Simulation summary

According to DFT-r2SCAN, a (1 1 2)-oriented Cd12As7Te2 surface [C2/m, no. 12] has a work function Φ of 4.96 eV.
At the DFT-HSE06 level, Fe2O3 [Pbcn, no. 60] shows a calculated E_g^dir of 4.25 eV, a crystal density of 3.34 g/cm^3 and an energy relative to the most stable decomposition products of 66 meV atom⁻¹. Experimentally, Fe2O3 (corundum, R-3c) has a smallest direct gap of 2.58 eV (photoelectrochemical spectral response). Experimentally, Fe2O3 (hexagonal, R-3c) has a density of 5.24 g/cm³.
At the DFT-r2SCAN level, Tl2Ge2O7 [C2/m] (remark: no self-trapped carrier was found) shows an E_ST (electron) of 0.00 eV.
According to G0W0@r2SCAN, ZnSbO3F [Pca21, no. 29] has a calculated G0W0 band gap of 2.96 eV.
According to DFT-r2SCAN, Tc5Ca4O20 [I41/a, no. 88] has a bulk modulus K of 49 GPa.
According to r2SCAN+rVV10, the (10-14) surface of calcite-type InBO3 [R-3c] (against: InP) has an E_vac − E_VBM (semilocal DFT) of 7.66 eV and an EA (semi-local DFT) of 4.04 eV.
According to DFT-r2SCAN, Mo2Nb7O9 [P4/mmm, no. 123] has a volume per atom of 12.3 Å^3/atom.
According to r2SCAN+U ΔSCF, scaled to measurement, CaSrBaH2S2 [I4mm, no. 107] (remark: in a strongly distorted host) has an estimated position of the lowest-energy 4f–5d absorption of trivalent cerium of 2.34 eV.
At the DFT-r2SCAN level, Li2WMoAl4 [P4/mmm] shows a volume per atom of 14.8 Å^3/atom.
At the DFT-r2SCAN level, In2NbTi3N2 [P3m1, no. 156] (remark: the magnetic order is undecided) shows a largest site-resolved magnetic moment of 0.06 μB, a μ_0M of 0.01 T, an abs((N_↑ − N_↓)/(N_↑ + N_↓)) at E_F of 1 % and an energy gain of the FM state over the most stable alternative spin configuration of 1 meV per magnetic atom.
According to DFT-r2SCAN, ZnCu4Th [F-43m, no. 216] has a crystal density of 9.92 g/cm^3, an energy relative to the most stable decomposition products of 32 meV atom⁻¹, a cohesive energy E_c of 4.00 eV per atom and an electronic density of states at the Fermi level N(E_F) of 0.12 per eV per atom.
At the DFT-r2SCAN level, PtGe3O8 [C2/m, no. 12] shows a calculated bandgap energy of 2.30 eV.
At the DFT-r2SCAN level, pyrochlore Os2Lu2O7 shows a bulk modulus K of 223 GPa.
At the r2SCAN+rVV10 level, a (1 1 -1)-oriented HfCs2I4Br2 surface [C2/m, no. 12] (against: water) (remark: about 0.4 eV more on a face of like energy) shows an E_vac − E_VBM (semilocal DFT) of 5.76 eV and an EA (semi-local DFT) of 3.30 eV.
At the r2SCAN+U level, Mn8Sb16O33 [P1] shows a calculated bandgap energy of 1.60 eV.
According to r2SCANh, Ag32O16N15S8Cl [P1, no. 1] has a magnetization M of 0.00 μB/atom.